Calculated properties

crystal	symmetry	functional	result
MnPt8	Immm, No. 71	DFT (r2SCAN)	states at Fermi level with spin-orbit coupling 1.08 per eV per atom; cohesive energy with spin-orbit coupling 5.14 eV/atom
YTi5	P-62m, No. 189	DFT (r2SCAN)	mean Bader basin volume (Y) 17.5 Å³; mean Bader basin volume (Ti) 20.1 Å³
La3Ni9Si2	Immm, No. 71	DFT (r2SCAN)	plasma frequency 2.90 eV; rms Fermi velocity 2.82 ×10⁵ m/s; resistivity times mean free path 17.6 ×10⁻¹⁶ Ω m²; lowest plasma frequency 1.84 eV; highest plasma frequency 3.58 eV; resistivity times mean free path along best axis 11.3 ×10⁻¹⁶ Ω m²
BaReH9	Cmcm	r2SCAN shifted to the HSE06 gap	refractive index at long wavelengths 1.92; electronic permittivity 3.69; refractive index at 589 nm 1.96; birefringence at long wavelengths 0.039; birefringence at 589 nm 0.043; Abbe number 34
monoclinic sodium hexafluorovanadate(III)	-	r2SCAN+U	electrons per atom (filled shells, V 3d) 2.9; band centre from the valence band top (filled shells, V 3d) -2.40 eV; electrons per atom (filled shells, F 2p) 5.7; band centre from the valence band top (filled shells, F 2p) -4.62 eV
Li2Pd2Cd2InSn	P-4m2	DFT (r2SCAN)	mean Bader basin volume (Li) 3.5 Å³; mean Bader basin volume (Pd) 21.6 Å³; mean Bader basin volume (Cd) 20.5 Å³; mean Bader basin volume (In) 22.8 Å³; mean Bader basin volume (Sn) 24.5 Å³
Ag2Ga5	C2/m, No. 12	DFT (r2SCAN)	volume 17.7 Å³/atom
Cs(NH3)2NH2	C2221, No. 20	r2SCAN+rVV10	hole mass (along b) 2.5 m_e; hole mass (along c) 12 m_e; hole mass (along a) 12 m_e
Zr5CuIn3	P-62m, No. 189	DFT (r2SCAN)	mean Bader basin volume (Zr) 17.7 Å³; mean Bader basin volume (Cu) 19.2 Å³; mean Bader basin volume (In) 28.5 Å³
CsAsOF4	P21/c, No. 14	r2SCAN + spin-orbit coupling	valence spin splitting 0.00 meV; valence spin splitting coefficient α 0.00 eV Å; conduction spin splitting 0.00 meV; conduction spin splitting coefficient α 0.00 eV Å
Ag3TaS4	Pmn21, No. 31	r2SCAN shifted to the HSE06 gap	refractive index at long wavelengths 2.62; electronic permittivity 6.85; refractive index at 589 nm 2.92; birefringence at long wavelengths 0.088; birefringence at 589 nm 0.127; onset of direct absorption at 1 per μm 2.81 eV
C2H12F6N6Zr	P-1	r2SCAN+rVV10	mean Bader basin volume (Zr) 9.6 Å³; mean Bader basin volume (C) 4.2 Å³; mean Bader basin volume (N) 16.2 Å³; mean Bader basin volume (H) 2.7 Å³; mean Bader basin volume (F) 15.2 Å³
Y2PdAu3Ga4	P-4m2	DFT (r2SCAN)	computed band gap with spin-orbit coupling 0.00 eV
bromine(V) fluoride (BrF5)	Cmc21, No. 36	r2SCAN+rVV10	mean Bader basin volume (Br) 10.9 Å³; mean Bader basin volume (F) 14.9 Å³
WO2	P42/mnm	r2SCAN+U	permittivity at 633 nm (ε1) 4.1; permittivity at 633 nm (ε2) 3.8
Au2CuSi	Imm2, No. 44	DFT (r2SCAN)	reflectance (450 nm) 60 %; reflectance (550 nm) 62 %; reflectance (633 nm) 62 %; reflectance (650 nm) 63 %
MnRu3Si2	P4/mmm, No. 123	DFT (r2SCAN)	volume 12.7 Å³/atom
PrRu3B2	P6/mmm, No. 191	DFT (r2SCAN)	colour CIELAB (L*) 73; colour CIELAB (a*) 8; colour CIELAB (b*) 1; colour CIELAB (C*) 8
Ba3ScZn4	P4/mmm, No. 123	DFT (r2SCAN)	plasma frequency 3.80 eV; rms Fermi velocity 5.05 ×10⁵ m/s; resistivity times mean free path 17.7 ×10⁻¹⁶ Ω m²; lowest plasma frequency 2.23 eV; highest plasma frequency 4.38 eV; resistivity times mean free path along best axis 13.6 ×10⁻¹⁶ Ω m²
Li2BaGeTe4	I-42m, No. 121	r2SCAN+rVV10	band centre from the valence band top (filled shells, Te 5s) -10.51 eV; electrons per atom (filled shells, Te 5p) 4.8; band centre from the valence band top (filled shells, Te 5p) -1.90 eV
Rb2K2IrO4	C2/m, No. 12	r2SCAN shifted to the HSE06 gap	computed onset above band gap 0.08 eV; onset of direct absorption at 10 per μm 4.03 eV; direct absorption at 589 nm 0.00 per μm; efficiency of an ideal solar cell 0.5 μm thick by direct absorption 5.7 %
Cu3MoCl9	Cc, No. 9	r2SCAN+rVV10	states at the Fermi level per eV per atom of its element (Cu 3d) 0.46; states at the Fermi level per eV per atom of its element (Mo 4d) 0.98; states at the Fermi level per eV per atom of its element (Cl 3p) 0.16
L12 UTl3	-	DFT (r2SCAN)	net moment 0.00 μB/atom
Cu2AsBr5	P1, No. 1	r2SCAN+rVV10	energy above hull 96 meV/atom; cohesive energy 2.67 eV/atom; density 4.37 g/cm³